Computed values

* AgCuAl$_{2}$(110) (#99), 6.0 Å slab: r2SCAN meta-GGA density of states within about 0.2 eV of the Fermi level 0.347 states/eV per atom
* dhcp Al(0001) (#194), 11.6 Å slab: PBE+D3 density of states within about 0.2 eV of the Fermi level 0.465 states/eV per atom
* Y$_{3}$Sc$_{2}$GaN$_{6}$ (#156), neutral Y vacancy defect (site 3 of 3), periodic cell with 36 atoms: DFT (PBEsol) (remark: doubtful: the moment doesn't fit the electron count, so bands are partly filled on this k-mesh) net spin moment of the cell 1.742 μB, largest spin moment on one atom 0.233 μB
* HgZnSSe (#25), I at the Se position, site fraction 1/8: DFT (PBEsol) lattice constant a 4.022 Å, lattice constant b 4.117 Å, lattice constant c 5.884 Å, mean distance from the doped site to its 4 nearest neighbours 2.896 Å, change in volume per atom 2.863 %
* RhPd2, (0001) film, about 14 Å thick ({111} on the underlying cubic axes), with Ni for the outermost Pd: DFT (PBEsol) density of states within about 0.2 eV of the Fermi level 2.042 states/eV per atom, spin polarisation near the Fermi level -26.89 %, largest spin moment on one atom 0.898 μB
* WMoSi$_{4}$(110) (#123), 6.8 Å slab: SevenNet-l3i5 (machine-learned potential) surface energy 1.7 J/m²
* scheelite-type ZrGeO$_{4}$(001), 5.3 Å slab: WC (remark: doubtful: it includes the strain energy of another functional's geometry) surface energy 1.2 J/m²
* GeSi$_{7}$ (#160), In at the Si position (site 1 of 7), site fraction 1/28: PBEsol0 (remark: doubtful) net spin moment of the cell 0.000 μB, largest spin moment on one atom 0.000 μB
* InGaS$_{3}$ (#155), neutral Ga antisite on the In site, 30-atom cell, μ$_{i}$ = μ$_{i}$(pure element): PET-MAD-S 1.6 (machine-learned potential) formation energy 0.3 eV
* tetragonal LaOBiS$_{2}$, nanosheet, 1 ML: DFT-LDA formation energy -1.8 eV per atom
* Ru2CoAl3 (Cmmm), neutral Ru vacancy, 24-atom cell, from the pure elements: DFT (PBEsol) formation energy 1.6 eV
* Ge3N4 (I-43d), C substituting for N, 6.25% C: DFT (PBEsol) net spin moment of the cell 1 μB, largest spin moment on one atom 0.398 μB
* silver subfluoride (Ag2F) (P-3m1), C substituting for F, 25% C: PBE+D3 (remark: doubtful) density of states within about 0.4 eV of the Fermi level 0.384 states/eV per atom
* CuH (P63mc): DFT (PBEsol) calculated widest gap near the Fermi level 0.606 eV, calculated gap between filled and empty levels 0.606 eV
* In3Te2S, sheet: HSE06@PBE electron affinity 3.6 eV
* Sb$_{2}$Se$_{3}$ (#62), nanosheet, 2-layer: r²SCAN+D4 electron affinity 4.2 eV [experimental value: Sb2Se3 (Pnma): electron affinity 4.15 eV]
* Cd$_{2}$Zn$_{2}$S$_{3}$Se (#156), neutral Cd antisite on the Zn site (site 3 of 4), periodic cell with 48 atoms: DFT (PBEsol) mean outward shift of the defect site's first shell of neighbours 0.154 Å, largest shift of a host atom 0.161 Å
* SnSi$_{3}$ (#166), neutral interstitial Sn, periodic cell with 32 atoms: DFT (PBEsol) density of states within about 0.4 eV of the Fermi level 0.171 states/eV per atom
* MoSSe (Pm), sheet, 1 layer: PBE+D3(BJ) mean distance to the nearest neighbour 2.447 Å, height between the outermost atoms 3.245 Å, lattice constant a 3.215 Å
* tetragonal BaO2 (I4/mmm), Cl substituting for O, 10% Cl: DFT (PBE) lattice constant a 3.825 Å, lattice constant c 7.974 Å, mean distance from the doped site to its nearest neighbour 2.493 Å, change in volume per atom 13.00 %
* 21R-SiC: DFT (PBE) lattice constant a 3.095 Å, lattice constant c 53.14 Å [experimental value: a = 3.08, c = 52.89 Å (21R)]
* W$_{3}$Mo$_{2}$(110) (#139), 8.9 Å slab: r2SCAN meta-GGA (remark: doubtful: it includes the strain energy of another functional's geometry) surface energy 3.3 J/m²
* Cs$_{2}$PtC$_{2}$ (#164), Cu at the Pt position, site fraction 1/6: DFT (PBE) (remark: doubtful: the moment doesn't fit the electron count, so bands are partly filled on this k-mesh) net spin moment of the cell 0.778 μB, largest spin moment on one atom 0.217 μB
* PdCd$_{2}$Al (#6): DFT (PBEsol) density of states within about 0.4 eV of the Fermi level 0.328 states/eV per atom